Calculated properties

Crystal, Theory, Remark, Surface stress change [N/m]
Si-terminated 3C-SiC(111) surface functionalized with ⅔ CN and ⅓ As, VASP (PBE), counted from the hydrogen-terminated face, -1.96